First-principles data

TM predicts that the (100) ordered GaP0.4As0.4Sb0.2 surface (C2) (d_slab = 4.5 Å) (remark: doubtful) has a work function of 4.5 eV.

PET-OMat-S (machine-learned potential) predicts that Co3Ni3Cu10 (Cmmm) has a formation energy of 0.1 eV per atom.

PBEsol gives MgSc2Mn (P4/mmm) a lattice constant a of 3.153 Å, a lattice constant c of 7.744 Å, a density of 3.648 g/cm³, a mean distance to the nearest neighbour of 2.802 Å and a shortest distance between two atoms of 2.685 Å.

PBEsol gives the (110) surface of B2CS (I-42d) (10.2 Å film) a surface energy of 1.8 J/m².

PBEsol gives TaNb2 (Cmmm) (remark: without LO-TO splitting) a highest zone-center phonon of 209 cm⁻¹.

r2SCAN gives Ni-site Co (CoNi) in ZrNiB4 (Cmmm) (substituted fraction x = 1/4) a density of states within about 0.4 eV of the Fermi level of 0.297 states/eV per atom.

HSE06 predicts that the (100) ordered Rb0.5Li0.5Cl surface (Cmcm) (d_slab = 10.2 Å) has an electron affinity of 1.3 eV.

PBEsol gives the (11-20) LaYS2 surface (R-3m) (d_slab = 3.9 Å) a calculated band gap of 0.0 eV.

PBEsol+D3(BJ) predicts that a substitutional Te dopant (TeI) (site 2 of 2) in I (Cmcm) (substituted fraction x = 1/32) has a net spin moment of the cell of 0.997 μB and a largest spin moment on one atom of 0.245 μB.

r2SCAN gives MnRh5Cu2 (I4/mmm) a magnetic moment of 0.3 μB per atom.

PBEsol gives YMn3AlGa3O12 (R-3) (remark: not the ground state) a calculated band gap of 2.0 eV.

vdW-DF2 gives Y6Au5Sn (Cmmm) a density of states within about 0.4 eV of the Fermi level of 0.810 states/eV per atom.

r2SCAN predicts that ordered KAl0.5Ga0.5Se2 (C2) has a hole mass (harmonic mean over directions) of 1.226 m_e, a shear modulus (Hill average) of 8.72 GPa, a Young's modulus (Hill average) of 22.28 GPa, a highest zone-centre vibration of the computed cell of 388.4 cm⁻¹, an energy of mixing from KGaSe2 and KAlSe2 in the C2/c structure of 2.529 meV/atom and a Poisson's ratio (Hill average) of 0.278.

HSE06@PBE predicts that YF3 (Pm-3m) has a calculated band gap of 9.4 eV.

HSE06 predicts that the (10-11) RuCu2Al6 surface (P-3m1) (d_slab = 9.9 Å) (remark: doubtful: it includes the strain energy of another functional's geometry) has a surface energy of 1.5 J/m².

PET-MAD-S 1.6 (machine-learned potential) predicts that ScCu2Si (Cmcm) has a shear modulus (Hill average) of 65.21 GPa, a Young's modulus (Hill average) of 166.5 GPa, a Poisson's ratio (Hill average) of 0.277, a longitudinal speed of sound in a polycrystal of 6.060 km/s, a transverse speed of sound in a polycrystal of 3.368 km/s and an elastic Debye temperature of 458.5 K.

r2SCAN-L predicts that Ba5Cd6 (P-6m2) has a density of states within about 0.4 eV of the Fermi level of 0.919 states/eV per atom.

r2SCAN+SOC predicts that the (100) LaRuSn3 surface (I4mm) (d_slab = 9.5 Å) has a work function of 4.2 eV.

r2SCAN gives the (0001) TiMo4 surface (R-3m) (d_slab = 4.5 Å) a mean distance to the nearest neighbour of 2.429 Å, a distance between the film's outermost nuclei of 3.100 Å and a shortest distance between two atoms of 2.364 Å.

r2SCAN+D3(BJ) predicts that TaMoSe4 (C2/m) has a volume of 21 Å³ per atom.

vdW-DF3-opt2 gives BaSrNiH4 (Cmcm) (remark: doubtful) a hole mass (harmonic mean over directions) of 1.172 m_e.

PBEsol gives As-site P (PAs) in Sn2AsTe (R3m) (substituted fraction x = 1/7) a substitution energy of 0.1 eV.

vdW-DF2 predicts that ordered W0.4Mo0.6S0.8Se1.2 (Cm) has a calculated band gap of 0.9 eV.

rev-vdW-DF2 predicts that Cu3AgAu4O8 (Pm) has a mean distance from Ag to its 2 nearest neighbours of 2.076 Å and a mean distance from Cu to its 2 nearest neighbours of 1.875 Å.

r2SCAN gives a neutral Hf vacancy (VHf) in HfTa2NbC4 (Pmm2) (calculated in a cell of 32 atoms) a mean outward shift of the defect site's first shell of neighbours of 0.030 Å and a largest shift of a host atom of 0.082 Å.

r2SCAN gives neutral Cd on the Zn site (CdZn) in Rb2CdZn2S4 (C2/m) (36-atom supercell, referenced to the pure elements) a formation energy of 0.4 eV.

r2SCAN predicts that Pb5SnS5Se (Pm) has a lattice constant a of 7.358 Å, a lattice constant b of 4.230 Å and a lattice constant c of 10.39 Å.

HSE06 gives BaAg3In (I4mm) a calculated band gap of 0.0 eV.

PET-MAD-S 1.6 (machine-learned potential) gives the (0001) Ag3Sn surface (P6_3/mmc) (d_slab = 9.5 Å) a surface energy of 0.7 J/m².

r2SCAN predicts that Ba2Au2SnAs (P-6m2) has a volume of 30 Å³ per atom.

r2SCAN gives Al-site Cd (CdAl) (site 1 of 2) in SrAl4O7 (C2/c) (substituted fraction x = 1/16) a net spin moment of the cell of 1 μB and a largest spin moment on one atom of 0.529 μB.

HSE06 gives the (11-20) surface of BaAg2 (P6/mmm) (7.2 Å film) a work function of 2.9 eV.